Computed values

Calculations on CaCu3Pt4O12 (Im-3) with r²SCAN shifted to the HSE06 gap yield a long-wavelength refractive index of 2.95, an ion-clamped dielectric constant of 8.68, an optical constant n at 589 nm of 3.51, a photon energy at which the direct absorption coefficient reaches 1 μm⁻¹ of 2.22 eV, a calculated onset–gap separation (E_onset − E_gap) of 0.21 eV and a photon energy at which the direct absorption coefficient reaches 10 μm⁻¹ of 2.42 eV.